DFT results

We ran r2SCAN on a (010) slab of ordered TaW$_{0.5}$Mo$_{0.5}$Si$_4$ in Cmm2 (12.0 Å slab) and found that its workfunction is 4.4 eV.
As measured, In (tetragonal, In type, I4/mmm) has a work function of 4.08 eV. When a (001) slab of body-centered tetragonal indium (6.8 Å slab) is calculated with r2SCAN (remark: doubtful), the workfunction is 4.3 eV.
We ran PBE on a (11$\bar{2}$0) slab of B$_2$NP in R3m (4.4 Å slab) and found that its workfunction is 5.4 eV.
When the (100) surface of CrB-type YSi in Cmcm (8.6 Å film) is calculated with PBE, the workfunction is 3.7 eV.
When a two-dimensional (2D) nanosheet of TaWS$_4$ (tantalum tungsten sulfide) is calculated with MS2, the workfunction is 6.0 eV.
When a two-dimensional (2D) nanosheet of CuGaSTe in Pm (layer count 2) is calculated with PBE+D3(BJ) (remark: doubtful), the workfunction is 4.7 eV.
When a sheet of TlGaTeS in R3m (4 layers) is calculated with r2SCAN+SOC (remark: doubtful), the workfunction is 4.5 eV.
We ran r2SCAN on a (11$\bar{2}$0) slab of ZrWC$_2$ (zirconium tungsten carbide) in P$\bar{6}$m2 (9.3 Å slab) and found that its workfunction is 3.8 eV.
We ran PBE on a (10$\bar{1}$0) slab of CN$_2$Ti$_2$V in P$\bar{3}$m1 (10.4 Å slab) (remark: doubtful) and found that its workfunction is 3.8 eV.
When a film, in (100) orientation, of titanium monosilicide (TiSi) (with a thickness of about 7 Å) is calculated with r2SCAN, the workfunction is 3.9 eV.
When a film, in (001) orientation, of nickel monosilicide (NiSi) (approx. thickness 11 Å, Pt instead of the outermost Ni) is calculated with PBEsol, the workfunction is 4.6 eV.
When a (010) slab of ZrWSi (zirconium tungsten silicide) in Ima2 (12.5 Å slab) is calculated with PW91, the workfunction is 3.1 eV.